Computed values

## bilayer of GaSe-type Ga2SeTe (Se-Ga-Ga-Te from the bottom) in AbbA CaaC stacking, stacking written from the bottom layer up, anion sites capitalized
DFT-LDA results
remark: not checked against measurements
E$_{rel}$ (reference: AbbA BccB stacking): 8.20 meV per unit cell
interlayer distance between facing atomic planes: 3.211 Å
potential step (top vacuum minus bottom vacuum): 616.4 mV
interlayer shear mode (SM) frequency for rigid layers: 13.0 1/cm
interlayer breathing mode of rigid layers: 23.6 1/cm